{"formula": "GaInPtLi", "sg": "F-43m", "case": "using the LiPtAgGa cell parameters", "xc": "WC", "electronic DOS in a window of about ±0.2 eV centered on the Fermi energy [states/eV per atom]": 0.237, "mean Fermi velocity ⟨vF⟩ [10⁵ m/s]": 10.57}
{"formula": "SnCsBrI2 perovskite", "sg": "P4/mmm", "case": "-1.5% (001) biaxial strain", "xc": "r²SCAN", "atomic volume [Å³ per atom]": 44.5}